Calculated properties

baddeleyite-type hafnium(IV) oxide, tungsten at the hafnium position neighboring aluminum at the hafnium position, charge -1, spin 1, about C1 symmetry, nucleus: Al with 6 O at 1.85 to 2.12 Å, part of the defect, 3.35 Å from the atom with the most spin by DD-PBE0 on HSE06 geometries => net spin on the atom (in its Voronoi cell) 0.008 electrons
vacancy-compensated Sc-doped Pca2₁ HfO$_2$, Sc on 12.5% of cation sites and vacancies on 3.12% of O sites, epitaxial constraint: polar phase (111), biaxial strain +2%, orientation of lowest energy for this phase, 1 SQS, Hf$_{28}$Sc$_4$O$_{62}$ by HSE06 on r²SCAN+rVV10 geometries (remark: not checked against measurements) => calculated band gap (counting any defect levels) 5.20 eV
otherwise H-covered 3C-SiC(001)-2×1, reaction SiF4(g) → SiF3* + F* (dissociative adsorption) at the two atoms of one dimer (bare Si and bare Si), surface supercell of 1.52 nm² by RPBE//r²SCAN+rVV10 (remark: not checked against measurements) => adsorption energy before reaction (negative if bound) 0.16 eV, reaction energy (from the separated reactants to the product) -1.94 eV
the gas-phase reaction Mo(MeCp)(CO)(NO) + SiH(OSiH3)3 → MoH(Si(OSiH3)3)(MeCp)(CO)(NO), second reactant: a molecular model of a hydride; surface modeled: silica by ωB97X-D3(BJ) => Hirshfeld charge on the Mo in the first reactant 0.43 e, H-Si distance (reacting bond in the second reactant) 1.47 Å, H-Si Mayer bond order (reacting bond in the second reactant) 0.97
Si dangling bond with two Si and one O back-bonds near the SiO$_2$/Si(001) interface (model 3), 0.7 Å into the Si from interface 2, total charge 0, reaction: Si-H + H′2 → Si-H′ + HH′ by HISS (remark: one path at one site in one model; the products have a lower arrangement; the same calculation in HSE06 missed its lab check) => energy of the final state relative to the neutral passivated site alone and H2 in the gas 0.85 eV
SiH$_4$* → SiH$_3$* + H* step on a CoSi(100) slab with Co/Si termination and 0.6 iPr-dad per nm² already adsorbed, 1.56 nm² cell, iPr-dad: 1,4-diisopropyl-1,4-diazabutadiene by optB88-vdW//rev-vdW-DF2 (remark: not checked against measurements; an adsorbed state may be short-lived) => reaction energy (each species adsorbed separately) -0.41 eV
corundum (aluminum(III) oxide), bismuth at the aluminum position, spin magnetic moments of 1 and 0 μB in charge states -1 and -2, respectively by r2SCAN (remark: such barriers missed their lab check, and real ones can be far lower) => classical capture barrier from the configuration-coordinate curves (electron capture at charge -1) 0.14 eV, Marcus capture barrier (electron capture at charge -1) 0.13 eV
the gas-phase dissociation Ti(GeH3)(NMe2)3⁻ → Ti(NMe2)3⁻ + GeH3 by ωB97M-V//ωB97X-D3(BJ) (remark: not checked against measurements; a ground state's spin is unsure) => dissociation energy at 0 K 3.35 eV
hydroxylated (0001) slab of wurtzite ZnO (bridging OH: 5.6 nm⁻²), N atom (in C6H15InN; bonded to 3 C; accepting an H bond from O) of the adsorbed product of the step O-H* + InMe2(dmp) → O-InMe(dmp)* + CH4 (dmp = 3-dimethylaminopropyl), adsorption density 0.92 nm⁻² by PBEsol ΔSCF on r²SCAN+rVV10 geometries (remark: its lab check passed, but had no case like this; the slab has an unscreened polarization field; the slab's own field lowers the top's lines by roughly 0.2 eV against the substrate's; the product may have lower forms) => core-level N 1s binding energy (from the vacuum level of the adsorbate-free surface, calibrated to one measured line) 403.26 eV
amorphous Ga-Zn mixed oxide with a molar Ga-to-Zn ratio of 2:1, Ga atom (with a share of the trapped electrons; neighbours O at 1.86, 1.88 and 1.90 Å; nearest metal Ga at 2.43 Å; 4.04 Å from the defect) at interstitial H (charge -1; as a hydroxyl; nearest metals Ga at 2.5 Å, Ga at 2.5 Å, Ga at 2.6 Å, Ga at 3.0 Å and Ga at 3.1 Å) by HSE06 ΔSCF on r²SCAN geometries (remark: not checked against measurements; a learned potential made the glass; metals trap two of the electrons; includes a lasting rearrangement of the glass; without the cell's charged background, about 0.2 eV higher per unit of positive charge) => core-level Ga 2p binding-energy shift (relative to its element's mean in the defect-free film) -0.53 eV
ferroelectric LiTaO3 [R3c], Rh on Li's site by r2SCAN (remark: the spin is unsure) => unpaired electrons (charge +5) 3, unpaired electrons (charge +4) 2, unpaired electrons (charge +3) 1, unpaired electrons (charge +2) 0.0, unpaired electrons (charge 0) 2, unpaired electrons (charge -2) 0.0
AlSb (F-43m) with Te on 3.12% of the Sb sites (5.4×10²⁰ cm⁻³), periodic array of neutral dopants, at the undoped r2SCAN+rVV10 lattice, no spin-orbit coupling by LAK on r²SCAN geometries (remark: the same calculation in HSE06 missed its lab check) => calculated change in the band gap (undoped host with as many electrons in jellium) -0.001 eV
gaseous Si(iPr)Cl3, name: trichloro(isopropyl)silane by binary-encounter-Bethe (BEB) theory on G0W0 levels//ωB97X-D3(BJ) (remark: this method missed its lab check) => peak total electron-impact ionization cross section 21.5 Å²
Al$_3$O$_3$N in non-crystalline form, one Kr atom by r²SCAN+rVV10 (remark: not checked against measurements; a learned potential made the glass) => solution energy at the lowest site (from the free gas, negative if bound, median over 5 cells) 2.22 eV, solution energy at the lowest site with zero-point energy (from the free gas, negative if bound, median over 5 cells) 2.25 eV
ε-TaN(10-11), N-terminated, with one top-plane N replaced by Zr, Zr does not stay on-site when relaxed by r²SCAN+rVV10 on rescaled rev-vdW-DF2 geometries (remark: the same calculation in rev-vdW-DF2 missed its lab check on pure metals; reference state: metastable, as a structure with a displaced host atom lies over 1 eV lower) => segregation energy (from the like site 4.8 Å deep, negative if this site is favored) -8.56 eV
pristine (111) facet of Al, ordered monolayer of the phosphonic acid C11H25O3P (R-PO(OH)2 → RPO3H* + ½ H2, R = undecyl), 3.63 molecules per square nanometre, with 1 in the computational cell by rev-vdW-DF2 (remark: not checked against measurements; a thicker slab binds a little more weakly) => reaction energy per molecule (from the uncoated surface and the gas, negative if favourable) -3.34 eV, reaction energy per area (from the uncoated surface and the gas, negative if favourable) -12.1 eV/nm²